monoclinic TaNbN2 (C2/m), at 1.5 GPa by GGA-PBE → volume 11 Å³ per atom
orthorhombic SrCoOS (Pmmm) by GGA-PBE → volume 18 Å³ per atom